PtPd₄Ba (Cmmm) by r²SCAN (remark: metallic, and in good metals electrons carry most of the heat) -> bulk over shear modulus 2.54, longitudinal sound speed 4.13 km/s, transverse sound speed 2.10 km/s, mean sound speed 2.35 km/s, Debye temperature 261 K, minimum lattice thermal conductivity 0.64 W/(m K)
AlY₂Ge₃ (Pnma) by r²SCAN -> mean Bader basin volume (Y) 16.2 Å³, mean Bader basin volume (Al) 10.0 Å³, mean Bader basin volume (Ge) 28.1 Å³
InPtRhLa (P-6m2) by r²SCAN -> states at the Fermi level per eV per atom of its element (La 5d) 0.62, states at the Fermi level per eV per atom of its element (La 4f) 0.050, states at the Fermi level per eV per atom of its element (Rh 4d) 0.45, states at the Fermi level per eV per atom of its element (Pt 5d) 0.15, states at the Fermi level per eV per atom of its element (In 5s) 0.056, states at the Fermi level per eV per atom of its element (In 5p) 0.40
C₁₅H₁₆N₂O₃ (P-1) by HSE -> theoretical band gap 4.16 eV
CsAmCl6 (R-3m) by r2SCAN+rVV10 -> hole mass (in the ab plane) 2.8 m_e
Pt₅Ni (P-62m) by r²SCAN -> interband ε2 (0.5 eV) 143, interband ε2 (0.75 eV) 78, interband ε2 (1 eV) 51, interband ε2 (1.25 eV) 37, interband ε2 (1.5 eV) 31, interband ε2 (2 eV) 20
Al₃RhScY₂Si₂ (Amm2) by r²SCAN -> reflectance (450 nm) 51 %, reflectance (550 nm) 47 %, reflectance (633 nm) 50 %, reflectance (650 nm) 49 %
PdCoCa₂O₅ (Cmc2₁) by r2SCAN+U -> electrons per atom (filled shells, Co 3d) 7.2, band centre from the valence band top (filled shells, Co 3d) -2.84 eV, electrons per atom (filled shells, Pd 4d) 8.0, band centre from the valence band top (filled shells, Pd 4d) -4.27 eV, electrons per atom (filled shells, O 2p) 5.1, band centre from the valence band top (filled shells, O 2p) -3.08 eV
GaTeSe₂ (Pm) by r2SCAN+rVV10 -> hole mass (along b) 0.37 m_e, hole mass (at 13° from the normal to the bc plane) 8.0 m_e, hole mass (at 13° from c) 20 m_e
AgIrY₂C (P4/mmm) by r²SCAN -> interband ε2 (0.5 eV) 25, interband ε2 (0.75 eV) 37, interband ε2 (1 eV) 22, interband ε2 (1.25 eV) 14, interband ε2 (1.5 eV) 13, interband ε2 (2 eV) 12
IrRb₆F₁₂ (R-3) by HSE -> theoretical least direct gap 0.10 eV
RhMg₂Li₃O₆ (C2/m) by HSE -> theoretical band gap 1.44 eV
Pt₂YSi (Pnma) by r²SCAN -> plasma frequency 2.81 eV, rms Fermi velocity 3.72 ×10⁵ m/s, resistivity times mean free path 24.8 ×10⁻¹⁶ Ω m², lowest plasma frequency 2.29 eV, highest plasma frequency 3.07 eV, resistivity times mean free path along best axis 21.1 ×10⁻¹⁶ Ω m²
TlInF2 (P4mm) by r2SCAN+rVV10 shifted to the HSE06 gap -> refractive index at 589 nm (across c) 3.13, refractive index at 589 nm (along c) 2.45
Cu₄SrBa (Immm) by r²SCAN -> energy of formation -0.01 eV per atom
Pa2I8Cl (C2/m) by HSE -> sizes of the largest moments within atomic spheres (Pa) 0.48 μB
GaHgSeBr (P3m1) by r2SCAN + SOC -> valence spin splitting 22 meV, conduction spin splitting 4 meV, conduction spin splitting coefficient α 0.31 eV Å
MgIr2Ga2 (P4/mbm) by r²SCAN -> nearest neighbours (Ir–Ga) 2.53 Å, nearest neighbours (Mg–Ir) 2.75 Å
Ac₃LaCs₄S₈ (R-3m) by r2SCAN+rVV10 -> bulk over shear modulus 1.86, longitudinal sound speed 3.71 km/s, transverse sound speed 2.07 km/s, mean sound speed 2.31 km/s, Debye temperature 212 K, minimum lattice thermal conductivity 0.42 W/(m K)
PaLi₂NaS₄ (P2/m) by r2SCAN + SOC -> valence spin splitting 0.00 meV, valence spin splitting coefficient α 0.00 eV Å, conduction spin splitting 0.00 meV, conduction spin splitting coefficient α 0.00 eV Å
Al₅Pt₄Sr₂ (Fmmm) by r²SCAN -> electrons per atom (filled shells, Pt 5d) 9.2, band centre from the Fermi level (filled shells, Pt 5d) -3.99 eV, electrons per atom (filled shells, Al 3p) 2.2, band centre from the Fermi level (filled shells, Al 3p) -3.63 eV
Pd₂LaCa₃ (Pmc2₁) by r²SCAN -> volume 27.8 Å³ per atom
V3Ru3Pt2 (Pmmm) by r²SCAN -> sizes of spin moments (with spin-orbit coupling, Ru) 0.32 μB, net spin moment (with spin-orbit coupling) 1.50 μB per formula unit
Au₂K₃RbAs₂ (Pm) by r2SCAN+rVV10 -> mean electron mass 0.33 electron masses
SnSr₄S₅ (I4) by r2SCAN+rVV10 -> electron density of states mass 0.79 m_e, effective density of conduction states at 300 K 1.8e+19 per cm³, distance to the next conduction band 0.49 eV, hole mass 0.65 m_e, hole density of states mass 4.4 m_e, effective density of valence states at 300 K 2.3e+20 per cm³
Ir₉LaCa₂ (R-3m) by r²SCAN -> colour CIELAB (L*) 85, colour CIELAB (a*) 0.00, colour CIELAB (b*) 3, colour CIELAB (C*) 3
Ca3Ni2Zn2P4 (P-3m1) by r²SCAN -> nearest neighbours (Ni–P) 2.25 Å, nearest neighbours (Zn–P) 2.37 Å, nearest neighbours (Ca–P) 2.90 Å, nearest neighbours (Ca–Ni) 3.05 Å
GaZn₂RuSr (P4/mmm) by r²SCAN -> plasma frequency 4.26 eV, rms Fermi velocity 7.03 ×10⁵ m/s, resistivity times mean free path 20.9 ×10⁻¹⁶ Ω m², lowest plasma frequency 3.85 eV, highest plasma frequency 4.98 eV, resistivity times mean free path along best axis 15.4 ×10⁻¹⁶ Ω m²
Sn₃Th₅ (P6₃/mcm) by r²SCAN -> absorption of a small sphere in water (400 to 700 nm) 15 μm²/μm³, absorption of a small sphere in water (700 to 1350 nm) 4.5 μm²/μm³
Ni₆MnZr (P4/mmm) by r²SCAN -> nearest neighbours (Mn–Ni) 2.51 Å, nearest neighbours (Ni–Ni) 2.51 Å, nearest neighbours (Zr–Ni) 2.58 Å
La5P4Te (Immm) by r2SCAN+rVV10 -> mean Bader basin volume (La) 22.8 Å³, mean Bader basin volume (P) 33.6 Å³, mean Bader basin volume (Te) 39.4 Å³
Ni3Au2Zn4 (C2/m) by r²SCAN -> states at the Fermi level 0.42 per eV per atom